Calculated properties

formula & space group & method & modulus of rigidity [GPa] & E-modulus [GPa] \\
\hline
TiNbV2O9F & P4/n & r2SCAN+U+rVV10 & 51 & 117 \\
MgV2Mo6S16 & Pnnm, No. 58 & r²SCAN & 36 & 89 \\
Cr2TiO5 & Cmcm, No. 63 & r2SCAN+U & 94 & 242 \\
LiZn5Ni24O30 & C2/m & r2SCAN+U & 99 & 256 \\
Be2InTaN4 & I-42m, No. 121 & r2SCAN+rVV10 & 80 & 208 \\
LuTi2N2 & Immm, No. 71 & GGA-PBEsol & 127 & 306 \\
V46PbBi & P4/mmm, No. 123 & GGA-PBEsol & 39 & 110 \\
NiPSe & Pbcn & r2SCAN+rVV10 & 47 & 114 \\